crystal	space group	case	method	result
half-Heusler MgNiSb	-	-	BLYP	density of states within about 0.4 eV of the Fermi level 0.499 states/eV per atom
Zr3O	R-3c	Na replacing Zr (Na_Zr), site fraction 1/24	r²SCAN	density of states within about 0.4 eV of the Fermi level 0.599 states/eV per atom
Rh3Co3Ru2	P2/m	-	r²SCAN	density of states within about 0.4 eV of the Fermi level 1.225 states/eV per atom; spin polarisation near the Fermi level -13.28 %; largest spin moment on one atom 2.088 μB; energy of mixing from Rh3Co5 and Rh3Ru5 in the P2/m structure 106.9 meV/atom
V6RhSi	Pm-3	Ga replacing Si (Ga_Si), site fraction 1/4	HISS	density of states within about 0.4 eV of the Fermi level 0.637 states/eV per atom
RhCo5Ni4	P1	Cu replacing Ni (Cu_Ni) (site 2 of 4), site fraction 1/12	HSEsol	density of states within about 0.4 eV of the Fermi level 0.308 states/eV per atom; spin polarisation near the Fermi level -37.54 %; net spin moment of the cell 42.05 μB; largest spin moment on one atom 2.274 μB
SrCu12	C2/m	-	GGA-PBEsol	density of states within about 0.4 eV of the Fermi level 0.328 states/eV per atom
RuCo3Si4	P4/mmm	neutral Co vacancy (site 1 of 2), 32-atom cell	r²SCAN	density of states within about 0.4 eV of the Fermi level 0.320 states/eV per atom; spin polarisation near the Fermi level 16.71 %; net spin moment of the cell 8.971 μB; largest spin moment on one atom 1.023 μB
VNbCSn	P-6m2	-	GGA-PBEsol	density of states within about 0.4 eV of the Fermi level 0.641 states/eV per atom
Co6Al5Ge	Cmmm	Cu replacing Co (Cu_Co) (14-fold site), 8.33% Cu doping	GGA-PBEsol	density of states within about 0.4 eV of the Fermi level 0.548 states/eV per atom; spin polarisation near the Fermi level 11.26 %; net spin moment of the cell 2.503 μB; largest spin moment on one atom 0.378 μB
BaSrAu4	P6/mmm	neutral Au vacancy (V_Au), cell size N_atoms = 24	r²SCAN	density of states within about 0.4 eV of the Fermi level 0.320 states/eV per atom
WRh3	P63/mmc	Mo replacing W (Mo_W), site fraction 1/6	HSE06	density of states within about 0.4 eV of the Fermi level 0.551 states/eV per atom
Sn2Ge3C	P3m1	B substituting for C, 1 in 4	GGA-PBEsol	density of states within about 0.4 eV of the Fermi level 0.133 states/eV per atom